| formula | system | theory | remark | shift of the top interface's electron barrier from the unmodified interface's [eV] |
|---|---|---|---|---|
| a shorted capacitor of polar (Pca21) Hf0.5Zr0.5O2 (001) between Ti-ended TiN(111) electrodes | 8 cation planes thick, ordered alloy, rock-salt TiN strained to fit the film, abrupt single-domain model, polarization counted from cubic fluorite, with Pt in place of the metal of the electrode's first plane at its top interface, polarized away from the top interface | PBEsol on r²SCAN+rVV10 geometries | not checked against measurements; an electrode reconstructed; the film became distorted at an interface; the reference film became distorted at an interface | 1.52 |